Simulation summary

Q: What does r²SCAN give for a Zn atom (neighbours O at 1.94, 2.05 and 2.09 Å; H at 1.54 Å; nearest metal Ga at 2.70 Å; 1.54 Å from the defect) at an O vacancy holding one H (charge -1; as H on metal; the missing O was bonded to 2 In and 2 Zn; nearest metals In at 1.7 Å, Zn at 1.8 Å, In at 2.1 Å, Zn at 2.3 Å and Ga at 3.4 Å) in amorphous InGaZnO4 with a low mass density of 5.24 g cm⁻³ (remark: such values missed their lab check; a learned potential made the glass; it may ionize in a larger cell; metals trap two of the electrons, and in HSE06 such forms are almost never as stable as charge +1; the sign means little, as η is near 1)?
A: The C_Q(⁶⁷Zn) is 41.2 MHz and the EFG tensor asymmetry is 0.98.